HI(ads) → H(ads) + I(ads) over Mo(110) at 2.9 nm⁻² (CH3)3CN precoverage, 1.75 nm² cell by rev-vdW-DF2 (remark: this method missed its lab check on clean surfaces' barriers; the clean surface was searched harder than the layer; the saddle is mainly another motion than the bond's breaking; the clean surface's cell may differ in width; the clean surface's value is doubtful) -> TS energy shift, covered minus clean surface, gas-referenced 0.34 eV